First-principles data

Calculations on the second transition state in the aqueous oxidation of the Si-Ge bond of SiH(GeH3)2-GeH3 (a cluster model of SiGe) by H2O2 with NH3 (3 further explicit waters, etchant at 1 mol/L, its parts already together, multistep oxidation; at this point: Ge-O forms, Si-Ge breaks and O-O breaks) with B3LYP-D4/C-PCM yield an internuclear distance of the scissile Si–Ge bond to the leaving group of 2.530 Å and an imaginary frequency magnitude of 452 cm⁻¹.
Calculations on the first transition state (TS1) for OH⁻ attack on Si(OH)F2-GeH3 (a cluster representing SiGe) leading to Si–Ge bond rupture in water (3 further explicit waters, etchant at 1 mol/L, associative path; at this point: Si-O forms and 2 H transfers) with B3LYP-D4/C-PCM yield an internuclear distance of the scissile Si–Ge bond to the leaving group of 2.374 Å, an imaginary frequency magnitude of 587 cm⁻¹, a Si···O distance for the bond being formed of 2.327 Å and a forming bond–leaving group bond angle of 81 deg.
With B3LYP-D4/C-PCM, we obtain for the second transition state in the aqueous oxidation of the Si-Ge bond of SiH(GeH3)(OH)-GeH3 (a cluster model of SiGe) by H2O2 with NH3 (3 further explicit waters, etchant at 1 mol/L, its parts already together, multistep oxidation; at this point: Ge-O forms, Si-Ge breaks, O-O breaks and H transfer) an internuclear distance of the scissile Si–Ge bond to the leaving group of 2.568 Å and an imaginary frequency magnitude of 409 cm⁻¹.
Calculations on the third TS in breaking the Si-Ge bond of the SiGe model cluster Si(OH)F2-GeH3 with F⁻ ions in water (3 further explicit waters, etchant at 1 mol/L, associative path; at this point: H transfer) with B3LYP-D4/C-PCM yield an internuclear distance of the scissile Si–Ge bond to the leaving group of 4.186 Å and an imaginary frequency magnitude of 471 cm⁻¹.
Calculations on the intermediate on the aqueous pathway for Si–Ge bond cleavage by HF plus H3O⁺ in the SiH2(OH)–GeH3 cluster representing SiGe (3 further explicit waters, etchant at 1 mol/L, its parts already together, associative path; at this point: adduct) with B3LYP-D4/C-PCM yield an internuclear distance of the scissile Si–Ge bond to the leaving group of 2.497 Å, a d(Si–F) of the new bond of 1.852 Å and a ∠(new ligand–central atom–leaving group) of 180 deg.
Calculations on the first transition state of Si-Ge bond breaking in the aqueous etching of SiGe by HF (modeled with the SiF3-Ge(GeH3)3 cluster) (3 further explicit waters, etchant at 1 mol/L, associative path; at this point: Si-F forms and H transfer) with B3LYP-D4/C-PCM yield an internuclear distance of the scissile Si–Ge bond to the leaving group of 2.373 Å, an imaginary frequency magnitude of 159 cm⁻¹, a Si···F distance for the bond being formed of 2.388 Å and a forming bond–leaving group bond angle of 82 deg.
Calculations on the second transition state in the aqueous cleavage of the Si-Ge bond of SiH2F-GeH3 (a cluster model of SiGe) by F⁻ (3 further explicit waters, etchant at 1 mol/L, associative path; at this point: Si-Ge breaks) with B3LYP-D4/C-PCM yield an internuclear distance of the scissile Si–Ge bond to the leaving group of 3.090 Å and an imaginary frequency magnitude of 69 cm⁻¹.
With B3LYP-D4/C-PCM, we obtain for TS3, Si-Ge scission of SiH3-GeH3 (SiGe cluster) by OH⁻ + N(CH3)4⁺, aqueous (3 further explicit waters, etchant at 1 mol/L, its parts already together, associative path; at this point: H transfer) an internuclear distance of the scissile Si–Ge bond to the leaving group of 4.138 Å and an imaginary frequency magnitude of 1347 cm⁻¹.
Calculations on the intermediate in the aqueous oxidation of the Si-Ge bond of Si(OH)F2-GeH3 (a cluster model of SiGe) by peracetic acid (3 further explicit waters, etchant at 1 mol/L, multistep oxidation; at this point: adduct) with B3LYP-D4/C-PCM yield an internuclear distance of the scissile Si–Ge bond to the leaving group of 2.410 Å.
Calculations on the second intermediate in the aqueous oxidation of the Si-Ge bond of SiH2(OH)-GeH3 (a cluster model of SiGe) by H2O2 with F⁻ (3 further explicit waters, etchant at 1 mol/L, its parts already together, multistep oxidation; at this point: adduct) with B3LYP-D4/C-PCM yield an internuclear distance of the scissile Si–Ge bond to the leaving group of 2.391 Å.
Calculations on the aqueous acid-hydrolysis intermediate for Si-Ge bond cleavage in the SiGe cluster model SiH2(OH)-GeH3 with H3O⁺ (3 further explicit waters, etchant at 1 mol/L, direct path with no adduct; at this point: with the bond broken and a new group on the center) with B3LYP-D4/C-PCM yield an internuclear distance of the scissile Si–Ge bond to the leaving group of 4.159 Å.
Calculations on the second transition state in the aqueous oxidation of the Si-Ge bond of Si(OH)3-Ge(GeH3)3 (a cluster model of SiGe) by HO2⁻ (3 further explicit waters, etchant at 1 mol/L, multistep oxidation; at this point: Ge-O forms, Si-Ge breaks, O-O breaks and H transfer) with B3LYP-D4/C-PCM yield an internuclear distance of the scissile Si–Ge bond to the leaving group of 2.630 Å and an imaginary frequency magnitude of 308 cm⁻¹.